First-principles data

Ba2MgZn3Al4 (#115); r2SCAN meta-GGA; interband ε2 (0.5 eV): 40; interband ε2 (0.75 eV): 30; interband ε2 (1 eV): 21; interband ε2 (1.25 eV): 15; interband ε2 (1.5 eV): 18; interband ε2 (2 eV): 21
HfTi3Pd12 (#123); r2SCAN meta-GGA; interband ε2 (0.5 eV): 16; interband ε2 (0.75 eV): 15; interband ε2 (1 eV): 21; interband ε2 (1.25 eV): 28; interband ε2 (1.5 eV): 45; interband ε2 (2 eV): 50
BiCoSe2 (#166); r2SCAN meta-GGA; interband ε2 (3 eV): 12; interband ε2 (5 eV): 4.6
CaPd2GaSi (#129); r2SCAN meta-GGA; interband ε2 (3 eV): 3.6; interband ε2 (5 eV): 5.4
LaPd10Pt2 (#69); r2SCAN meta-GGA; interband ε2 (0.5 eV): 123; interband ε2 (0.75 eV): 71; interband ε2 (1 eV): 48; interband ε2 (1.25 eV): 35; interband ε2 (1.5 eV): 28; interband ε2 (2 eV): 19
Y2Ir3AuGa4 (#115); r2SCAN meta-GGA; interband ε2 (0.5 eV): 88; interband ε2 (0.75 eV): 51; interband ε2 (1 eV): 33; interband ε2 (1.25 eV): 29; interband ε2 (1.5 eV): 24; interband ε2 (2 eV): 16
LaCu3P2 (#12); r2SCAN meta-GGA; interband ε2 (0.5 eV): 19; interband ε2 (0.75 eV): 20; interband ε2 (1 eV): 22; interband ε2 (1.25 eV): 18; interband ε2 (1.5 eV): 15; interband ε2 (2 eV): 17
Mg3In4Bi5 (#12); r2SCAN+rVV10; interband ε2 (0.5 eV): 82; interband ε2 (0.75 eV): 63; interband ε2 (1 eV): 49; interband ε2 (1.25 eV): 45; interband ε2 (1.5 eV): 39; interband ε2 (2 eV): 28
Ba2CaLa (#99); r2SCAN meta-GGA; interband ε2 (0.5 eV): 70; interband ε2 (0.75 eV): 43; interband ε2 (1 eV): 31; interband ε2 (1.25 eV): 22; interband ε2 (1.5 eV): 17; interband ε2 (2 eV): 11
TaMnP (#189); r2SCAN meta-GGA; interband ε2 (0.5 eV): 77; interband ε2 (0.75 eV): 50; interband ε2 (1 eV): 42; interband ε2 (1.25 eV): 35; interband ε2 (1.5 eV): 31; interband ε2 (2 eV): 25
BaSrRh4Sn2 (#187); r2SCAN meta-GGA; interband ε2 (3 eV): 10; interband ε2 (5 eV): 3.0
TiPdZn (I4mm); r2SCAN meta-GGA; interband ε2 (3 eV): 14; interband ε2 (5 eV): 9.9